Computed values

| crystal | symmetry | system | functional | calculated bandgap energy [eV] |
|---|---|---|---|---|
| monoclinic Lu2ScZrP4 | P2/m, no. 10 | - | OFR2 | 0.00 |
| tetragonal CuCd2GaSe4 | I-4, no. 82 | on the lattice of CuCd2GaS4 | HSE06 | 1.70 |